First-principles data

Q: What does MVS give for OsO4 (osmium oxide) (space group I-42m, tetragonal)?
A: The average electron effective mass is 2.08 m_e.

Task: estimate the DFT (r2SCAN) result for ordered MgSe0.8Te0.2 (space group R3m, rhombohedral).
Answer: average electron effective mass 0.22 m_e

Q: What does DFT (r2SCAN) give for CaMgPH (space group R-3m, rhombohedral) ((0001)-plane biaxial strain: +2%, cell clamped out of plane)?
A: The average electron effective mass is 0.50 m_e.

Task: estimate the LAK result for Sc2SbPO6 (space group R3m, rhombohedral).
Answer: average electron effective mass 1.09 m_e

Task: estimate the hybrid DFT (HSE06) result for LiTaSe3 (lithium tantalum selenide) (space group R3c, rhombohedral).
Answer: average electron effective mass 0.47 m_e

Q: What does DFT-PBEsol give for CuCdAlS3 (copper cadmium aluminum sulfide) (space group Cm, monoclinic)?
A: The average electron effective mass is 0.16 m_e.

Task: estimate the r²SCAN+D3(BJ)-ATM result for C8H10P2 (space group P21/c, monoclinic) (pressure: 4 GPa) (remark: doubtful).
Answer: average electron effective mass 1.64 m_e

Q: What does TASK give for Sn2GeS6 (space group R-3)?
A: The average electron effective mass is 0.46 m_e.

Q: What does hybrid DFT (HSE06) give for Ca2AuO2Cl (space group R-3m, rhombohedral) ((0001) biaxial strain, ε = +1%)?
A: The average electron effective mass is 0.53 m_e.

Q: What does SG4 give for C8H4N2S2 (space group P21/c, monoclinic) (remark: doubtful)?
A: The average electron effective mass is 7.00 m_e.

Q: What does DFT-PBEsol give for NaSrGeNbO6 (space group F-43m)?
A: The average electron effective mass is 1.07 m_e.

Task: estimate the DFT (r2SCAN) result for Lu2Cu2SrPbS6 (space group Amm2, orthorhombic).
Answer: average electron effective mass 0.65 m_e